Simulation summary

We ran r2SCAN+rVV10 shifted to the HSE06 gap on C30H30CoF6N6O2 (space group P-1) and found that its lowest photon energy with direct absorption coefficient α_dir ≥ 1 μm⁻¹ is 4.24 eV, its calculated E_onset − E_g is 0.68 eV, its lowest photon energy with direct absorption coefficient α_dir ≥ 10 μm⁻¹ is 4.29 eV, its direct absorption coefficient at 589 nm is 0.00 per μm and its theoretical maximum power conversion efficiency of a 0.5 μm thick solar cell from direct absorption is 0.1 %.